Simulation summary

With r2SCAN, we obtain for intermetallic ScPd₂Zn₁₀ (Fmmm) an electrons per atom (filled shells, Sc 3d) of 2.1, a band centre from the Fermi level (filled shells, Sc 3d) of -1.59 eV, an electrons per atom (filled shells, Pd 4d) of 9.5, a band centre from the Fermi level (filled shells, Pd 4d) of -3.44 eV, an electrons per atom (filled shells, Zn 3d) of 10 and a band centre from the Fermi level (filled shells, Zn 3d) of -7.59 eV.
With r2SCAN+U, we obtain for VZnP₂O₇ (P1̄) an electrons per atom (filled shells, Zn 3d) of 10, a band centre from the valence band top (filled shells, Zn 3d) of -7.40 eV, an electrons per atom (filled shells, V 3d) of 3.4, a band centre from the valence band top (filled shells, V 3d) of -0.83 eV, an electrons per atom (filled shells, P 3p) of 1.0 and a band centre from the valence band top (filled shells, P 3p) of -8.16 eV.
With r2SCAN, we obtain for InSbO₄ (indium antimonate) (Cmmm) an electrons per atom (filled shells, In 5s) of 0.5, a band centre from the valence band top (filled shells, In 5s) of -5.09 eV, an electrons per atom (filled shells, In 5p) of 0.7, a band centre from the valence band top (filled shells, In 5p) of -3.41 eV, an electrons per atom (filled shells, Sb 5s) of 0.7 and a band centre from the valence band top (filled shells, Sb 5s) of -8.13 eV.
With r2SCAN, we obtain for Mn2RhAu6 (C2/m) an electrons per atom (filled shells, Mn 3d) of 5.4, a band centre from the Fermi level (filled shells, Mn 3d) of -3.41 eV, an electrons per atom (filled shells, Rh 4d) of 8.6, a band centre from the Fermi level (filled shells, Rh 4d) of -1.94 eV, an electrons per atom (filled shells, Au 5d) of 9.7 and a band centre from the Fermi level (filled shells, Au 5d) of -4.65 eV.
Calculations on intermetallic LaAg₈Al₄ (I4/mmm) with r2SCAN yield an electrons per atom (filled shells, Al 3p) of 2.6 and a band centre from the Fermi level (filled shells, Al 3p) of -3.38 eV.
Calculations on the lead indium iodide PbIn₂I₆ (R3) with r2SCAN+rVV10 yield an electrons per atom (filled shells, I 5p) of 5.2 and a band centre from the valence band top (filled shells, I 5p) of -2.00 eV.
Calculations on Hf3CuAl3Si2 (P-62m) with r2SCAN yield an electrons per atom (filled shells, Hf 5d) of 3.3, a band centre from the Fermi level (filled shells, Hf 5d) of -2.78 eV, an electrons per atom (filled shells, Cu 3d) of 9.6, a band centre from the Fermi level (filled shells, Cu 3d) of -4.55 eV, an electrons per atom (filled shells, Al 3p) of 2.3 and a band centre from the Fermi level (filled shells, Al 3p) of -4.29 eV.
With r2SCAN+U+rVV10, we obtain for Rb2CuCl3F (Amm2) an electrons per atom (filled shells, F 2p) of 5.8 and a band centre from the valence band top (filled shells, F 2p) of -2.89 eV.